r2SCAN+rVV10 gives the reaction B-O + HF → B-F + H-O of one molecule with one B-O bond in borophosphosilicate glass with a 3:2:14 molar ratio of boron to phosphorus to silicon (model composition Si28B6P4O75) (average of 3 typical bonds) (remark: barely checked against measurements; the glass is a bond-switching model; probably about 0.2 eV too low, to judge by coupled cluster on molecules; at some sites the attacked bond doesn't fully break) a TS energy (relative to the isolated molecule and bare glass) of 0.80 eV and an activation barrier ΔE‡ referenced to the molecule's most stable precursor state at the bond of 1.34 eV.
r2SCAN+rVV10 predicts that a gain peak (mostly the C-O stretch of CO bonded to Mo; the higher in wavenumber of 2 such) in the infrared difference spectrum (after less before, reacting groups only, field normal to the surface, 20 cm-1 line width) of the step Mo(CO)6 → Mo(CO)5* + CO on β-Si3N4(0001) (NH2: 6.0 nm⁻², NH: 6.0 nm⁻²) (computational cell 1.5 nm² in area) (remark: such values missed their lab check in r2SCAN+rVV10; the product may have lower forms) has a wave number (harmonic) of 2125 1/cm.
r2SCAN+rVV10 gives Zr(NMe2)4 adsorbed on amorphous SiO2 with 4.1 Si-CH3 per nm² (coverage 0.69 × 10¹⁴ cm⁻², molecular state) (remark: not checked against measurements; one small patch, and a learned potential made the glass) an adsorption energy, defined as E(adsorbate/surface) − E(surface) − E(free adsorbate) of -0.82 eV.
PBEsol gives an interstitial oxygen impurity at the asymmetric Σ75 (3 -4 0)/(2 -11 10) grain boundary with 52.2° misorientation in RuAl (CsCl structure) (number 16 of 127 candidate sites, most stable first, ranked by a machine-learned force field, solute areal density 0.75 nm⁻²) (remark: not checked against measurements) an E(segregated) − E(most stable site in bulk RuAl) of -0.97 eV.
HSE06 ΔSCF on r2SCAN geometries predicts that an O atom (neighbours Ga at 1.84 Å (which has 5 O), Ga at 1.86 Å (4 O), Ga at 1.97 Å (6 O)) in Ga2O3 in the amorphous state (pristine, quenched model 3) (remark: not checked against measurements; a learned potential made the glass) has a XPS chemical shift ΔE_b of the O 1s level relative to its mean in the defect-free film of -0.66 eV.
transition-state theory on rev-vdW-DF2//r2SCAN+rVV10 (no better than guessing on published processes) gives the initial uptake of tricarbonyl(trimethylenemethane)ruthenium after the inhibitor (dimethylamino)trimethylsilane (100 Pa; a layer with a one-molecule gap in each cell wherever it stays) on TiN(111), with a full layer of F in the places of the next N versus amorphous SiO2 with 4.1 OH per nm² (p_precursor = 10 Pa) (remark: this method missed its lab check on sticking probabilities; first steps on ideal surfaces, not a film's selectivity; one patch of a glass that a learned potential made; the limits are for a further step that takes 1 s or no time; the reference surface relaxed to a lower form; the slab has a lower form; this approach missed its lab check on selectivity; uptake on F-covered TiN may be too high; uptake on SiO2 is rough) a lower limit of log10 of the uptake rate on F-covered TiN over that on SiO2 (250 °C) of -2.2 and a upper limit of log10 of the uptake rate on F-covered TiN over that on SiO2 (250 °C) of 0.3.
PBEsol + non-self-consistent spin-orbit coupling on rescaled r2SCAN geometries predicts that a free-standing 0.49 nm diameter [100] nanowire of NbP (space group I41md) (4 atoms per repeat, as Nb2P2) has an electronic DOS per atom at the Fermi energy (smearing applied, Fermi energy in the bandgap) of 0.356 states/(eV atom).
r2SCAN+rVV10 predicts that HfO2 (polar orthorhombic Pca2₁) doped with Sc on 6.25% of the cation sublattice and charge-balanced by vacancies on 1.56% of O sites (film orientation (111), -3% biaxial strain, Hf30Sc2O63 simulation cell, one quasi-random structure) has a mean BEC of Sc of 3.91 e, a mean BEC of Hf of 5.18 e and a mean BEC of O of -2.59 e.
scalar-relativistic r2SCAN gives the Se + Ru system (two neutral atoms in free space) (classical trajectories on the repulsive branch of the lowest potential curve found, Ru impinging on stationary Se, laboratory impact energy) (remark: not checked against measurements) a nuclear stopping cross-section S_n(E) at E = 228 eV of 499 eV Å², a nuclear stopping cross-section S_n(E) at E = 684 eV of 972 eV Å², a nuclear stopping cross-section S_n(E) at E = 2280 eV of 1760 eV Å² and a nuclear stopping cross-section S_n(E) at E = 6840 eV of 2790 eV Å².
HSE06 predicts that Sn on Hf's site next to a vacancy of O in monoclinic HfO2 (space group P21/c) (charge -1, spin 1/2, on the O site with 3 Hf at a mean 2.08 Å, about C1 symmetry, nucleus: O with 2 Hf at 2.00 to 2.09 Å and 1 Sn at 2.12 Å, 2.12 Å from the atom with the most spin) has an atomic p spin population ρ_p (PAW sphere) of 0.023 electrons.
r2SCAN gives Mn on Si's site in diamond cubic Si (space group Fd-3m) (net spin 3 μB at charge 0 and 4 μB at charge -1) (remark: may be a broken-symmetry spin state) a configuration coordinate displacement ΔQ for the 0/-1 transition of 1.42 amu^½ Å and a maximum atomic displacement between charge states 0 and -1 of 0.08 Å.
RPBE//rev-vdW-DF2 gives CH2C(O)NC adsorbed on Ru(10-15) (remark: the same calculation in rev-vdW-DF2 missed its lab check) a formation energy relative to CH4(g), NH3(g), H2O(g) and H2(g) of 4.62 eV.
HSE06 ΔSCF on r2SCAN+rVV10 geometries predicts that an N atom (in C6H18N3Ti; bonded to 2 C and Ti; one of 3 alike) of the adsorbed product of the step O-H* + Ti(NMe2)4 → O-Ti(NMe2)3* + HNMe2 on hydroxylated anatase TiO2(001) surface (4.7 terminal OH/nm²) (coverage = 0.78/nm2) (remark: not checked against measurements; the real surface's full reconstruction is left out; the product may have lower forms) has a N 1s core-level shift with respect to N bound to 2 C and Ti in gaseous Ti(NMe2)4 of 0.22 eV.
r2SCAN+rVV10 gives TiCl4 adsorbed on bare RuO2(110) (coverage 0.85 per nm², intact) (remark: the slab's magnetism is unchecked; the slab's magnetism is probably much exaggerated; at best metastable, as a reacted form is lower in r2SCAN+rVV10) a deformation energy of the surface of 0.11 eV, an adsorbate preparation energy of 0.07 eV, an interaction energy of the deformed adsorbate and surface of -1.54 eV, an E_ads,nl (nonlocal dispersion part of the adsorption energy) of -0.53 eV, a ΔE_ZPE on adsorption of 0.02 eV and a highest normal-mode wavenumber of the adsorbate in the harmonic approximation of 508 1/cm.
HISS + transition-state theory with a kT/h prefactor gives V_N near the interfaces of Si3N4 on polar-terminated GaN (6.0 Å into the GaN from interface 2, the N face, (000-1), of GaN against Si3N4, total charge +2, reaction: H in the N vacancy → the vacancy + H on a nearby anion) (remark: one path at one site in one model; not checked against measurements) a base-10 logarithm of the zero-point-corrected forward rate in s⁻¹ at 125 °C of -20.5 and a base-10 logarithm of the zero-point-corrected forward rate in s⁻¹ at 400 °C of -6.6.
r2SCAN+rVV10 predicts that Rh6 cluster adsorbed on the bare WC(0001) surface with W termination (lowest-energy structure found, unreacted with the surface) (remark: this method missed its lab check; a larger cell may hold a lower, longer shape) has an E_b = [n E_adatom/slab − E_cluster/slab − (n − 1) E_slab]/n of 0.31 eV, a ΔE for detaching one adatom to infinite separation on the surface of 0.51 eV, an energy per atom above the bulk-metal reference of -0.39 eV, a mean adsorption energy per atom relative to free atoms (positive = exothermic) of 6.18 eV, an E_frag (4 + 2 atoms, fragments adsorbed) of 0.74 eV and an E_frag (3 + 3 atoms, fragments adsorbed) of 0.59 eV.
r2SCAN gives interstitial H in C (space group Fd-3m) (charge -1, D3d symmetry, atom: the defect's H, with 2 C as neighbours) a largest eigenvalue of the on-site force-constant matrix (all other atoms held fixed) of 21.1 eV/Å², an on-site force constant along the intermediate principal axis (all other atoms fixed) of 7.69 eV/Å², an on-site force constant along the softest direction (all other atoms fixed) of 7.63 eV/Å² and a decrease in harmonic zero-point energy on replacing hydrogen with deuterium of 94 meV.
RPBE on rescaled r2SCAN geometries gives a free-standing 0.67 nm thick (110) film of Rh (space group Fm-3m) (thickness: 5 atomic layers, adsorbate: F (ordered, top side only), coverage: 9.8 atoms/nm²) (remark: functionals differ widely on its moments) an electronic density of states D(E_F) per atom of the conducting material of 2.01 states/(eV atom).
HSE06 ΔSCF predicts that a Ga atom (bonded to 5 O at 1.87 to 2.04 Å; 1.2 Å into the β-Ga2O3 from the interface) in a stack of amorphous SiO2 on (001) β-Ga2O3 (remark: atoms' shifts narrowly missed their lab check; one small model of the interface) has a ΔBE of Ga 2p (reference: mean line inside β-Ga2O3) of 0.51 eV.
r2SCAN-D4//ωB97X-D3(BJ) predicts that the gas-phase dissociative ionization e⁻ + WPhF5 → WF5⁺ + Ph + 2 e⁻ (remark: not checked against measurements) has a thermochemical onset at 0 K of 11.34 eV.
r2SCAN gives interstitial Ir in sapphire (Al2O3) (total magnetic moment 0 μB for q = +1 and 1 μB for q = 0) (remark: one charge is never the lowest (negative U); such values missed their lab check) an emission bandwidth at 0 K for hole capture by a center of charge 0 of 0.64 eV.
RPBE on rescaled r2SCAN geometries gives a free-standing 1.02 nm diameter [110] nanowire of Cu (space group Fm-3m) (temperature 300 K, axial current flow, 18 atoms in the 1D unit cell) (remark: not checked against measurements) a G_ball of 12.3 G₀, a ballistic conductance per unit cross-sectional area of 1.11 ×10¹⁵ S/m², a (G_bal/A)/(G_bal/A)_bulk of 0.991 and a (σ/τ)/(σ/τ)_bulk at equal constant τ of 0.883.
transition-state theory on rev-vdW-DF2//r2SCAN+rVV10 predicts that the reaction Ru(tmm)(CO)3 → Ru(tmm)(CO)2* + CO* (Ru(tmm)(CO)3 = tricarbonyl(trimethylenemethane)ruthenium) at a full inhibitor layer of acetic acid (bound by AcOH → C2H3O2* + ½ H2; 5.6 per nm²) on clean TiN(100) (surface cell area 1.78 nm², p = 10 Pa) (remark: not checked against measurements; from a constrained structure, not a true saddle; its electronic state is in doubt; with estimated vibrations) has an Arrhenius parameter E_a for the rate constant from the adsorbed state at 250 °C of 3.51 eV, a log10 of the rate constant from the adsorbed state in s⁻¹ at 250 °C of -22.5 and a log10 of the probability of reaction per gas-surface collision at 250 °C of -37.4.
r2SCAN with semicore states gives a Ga atom (bonded to 6 O at 1.91 to 2.19 Å) in amorphous InGaZnO4 (cooled at 270 K/ps) (defect-free, quenched sample 6) (remark: such values missed their lab check; a learned potential made the glass) a ⁷¹Ga C_Q of -6.0 MHz.